First-principles data

We ran PBEsol ΔSCF on r2SCAN+rVV10 geometries on a surface Hf atom (bonded to 4 O, and to Cl of the adsorbate; 0.8 Å below the adsorbate-free surface's top heavy atom) beside intact adsorbed AlMe2Cl on clean (001) face of HfO₂ in the monoclinic phase (areal coverage of 0.95 per square nanometer) (remark: its lab check passed, but had no case like this; the surface is metastable, as it has a lower form; its calibration, in a metal, may not carry over; a bond of the surface opens; less sure for a transition metal in a compound) and found that its core-level Hf 4f7/2 binding energy (from the vacuum level of the adsorbate-free surface, calibrated to one measured line) is 21.79 eV.